Calculated properties

Crystal; Case; Method; Remark; Result
shorted FeCAP made of (001)-oriented Pca21 Hf₀.₅Zr₀.₅O₂ and W(110) electrodes; 8 cation planes thick, ordered alloy, bcc W strained to fit the film, abrupt single-domain model, polarization counted from cubic fluorite, with Mo in place of the metal of the electrode's first plane at its top interface, polarized toward the top interface; LDA on r²SCAN+rVV10 geometries; not checked against measurements; shift of the top interface's electron barrier from the unmodified interface's -0.37 eV
cubic BN (F-43m) with a 6.25% C fraction on the N sublattice (5.3×10²¹ cm⁻³); periodic array of neutral dopants, at the undoped r2SCAN lattice, no spin-orbit coupling; LAK on r²SCAN geometries; "the same calculation in HSE06 missed its lab check; the mass is rough, as the band is strongly mixed"; "m*_opt (holes) 0.779 m₀; unscreened free-carrier plasma energy 3.07 eV"